* a-InGaZnO4 model prepared by cooling at 3 K/ps, Zn atom (bonded to 4 O and 1 H; to 4 O without the defect; 2.18 Å from the defect) at an O vacancy holding one H (charge -1; as H on metal; the missing O was bonded to 1 In, 1 Ga and 2 Zn; nearest metals Ga at 1.2 Å, Ga at 1.7 Å, Ga at 2.8 Å, Zn at 3.0 Å and In at 3.3 Å): LAK on r2SCAN geometries (remark: such values missed their lab check; a learned potential made the glass; it may ionize in a larger cell; metals trap two of the electrons, and in HSE06 such forms are almost never as stable as charge +1) quadrupole coupling C_Q of ⁶⁷Zn -36.3 MHz